Simulation summary

EuMn2O5 (space group Pbam) by DFT-r2SCAN → density 6.33 g/cm³, formation energy ΔE_cp relative to the most competing phases -28 meV per atom, cohesive energy 5.36 eV/atom, DOS at E_F 0.49 per eV per atom; vs experiment: density 6.32 g/cm³ (X-ray)
CoO₆Sb₂ (space group P3̄1m) by r2SCAN+U → density 6.32 g/cm³, formation energy ΔE_cp relative to the most competing phases 82 meV per atom
Br₆NbO₄Pr₃ (space group P6₃/m) by r2SCAN+rVV10 → density 5.68 g/cm³, formation energy ΔE_cp relative to the most competing phases 9 meV per atom
Pt4Sn5 (space group P63/mmc) by r2SCAN+rVV10 → density 12.19 g/cm³, formation energy ΔE_cp relative to the most competing phases 16 meV per atom, cohesive energy 5.20 eV/atom, DOS at E_F 0.30 per eV per atom
ordered W₀.₈₇₅Mo₀.₁₂₅Se₂ (space group P6̄m2) by r2SCAN+rVV10 → density 8.86 g/cm³, formation energy ΔE_cp relative to the most competing phases 0 meV per atom, cohesive energy 5.13 eV/atom
Nb₄O₅ (space group P4₂/nmc) by DFT-r2SCAN → density 7.02 g/cm³, formation energy ΔE_cp relative to the most competing phases 15 meV per atom, cohesive energy 6.82 eV/atom
Cu₁₆In₇O₃₂Rh (space group C2) by r2SCAN+U → density 7.01 g/cm³, formation energy ΔE_cp relative to the most competing phases 58 meV per atom
MgAl(HPO₄)(PO₄)·2H₂O (space group P2₁) by DFT-r2SCAN → density 2.46 g/cm³, formation energy ΔE_cp relative to the most competing phases 8 meV per atom, cohesive energy 4.87 eV/atom
GeO₁₄Ti₃Y₄ (space group R3̄m) by DFT-r2SCAN → density 5.20 g/cm³, formation energy ΔE_cp relative to the most competing phases 6 meV per atom, cohesive energy 6.82 eV/atom
N₂₇Sc₁₈Y₈Zn (space group P3m1) by r2SCANh → density 4.92 g/cm³, formation energy ΔE_cp relative to the most competing phases 84 meV per atom
Hf₃Ni₅ (space group Cmcm) by DFT-r2SCAN → density 11.98 g/cm³, cohesive energy 5.75 eV/atom, DOS at E_F 0.63 per eV per atom
Al32C (space group Pm-3m), no spin by DFT-r2SCAN → density 2.83 g/cm³, cohesive energy 3.68 eV/atom, DOS at E_F 0.377 per eV per atom